At the r2SCAN with semicore states level, an O atom (bonded to 1 Ga and 2 Zn at 1.79 to 1.92 Å) in low-density amorphous InGaZnO₄ (4.75 g/cm³) (melt-quench model no. 4, without defects) (remark: such values missed their lab check; a learned potential made the glass) shows a C_Q(¹⁷O) of -4.75 MHz.